Computed values

PET-OMAD-S (machine-learned potential) predicts that CuHgInTe₃ (#8) has a cell volume per atom of 31.3 Å³/atom.
r²SCAN predicts that Ga5AlP4As2 (P3m1) (remark: without LO-TO splitting) has an ω_max(Γ) of 462 cm⁻¹.